Computed values

monoclinic hafnia in P2₁/c, monoclinic, defect pair of F incorporated on the O sublattice and F incorporated on the O sublattice, charge -1, spin 1/2, on the O site with 3 Hf at a mean 2.08 Å and the O site with 3 Hf at a mean 2.08 Å, about C1 symmetry, nucleus: Hf with 5 O at 2.05 to 2.60 Å and 1 F at 2.23 Å, with the most spin; HSE06 hybrid DFT (remark: hardly checked against measurements for such a metal; the orbital term is left out, and may be large; the isotropic part lacks core polarization); A_iso(¹⁷⁷Hf): 138 MHz; ¹⁷⁷Hf anisotropic hyperfine parameter b (A∥ = a + 2b): -6.27 MHz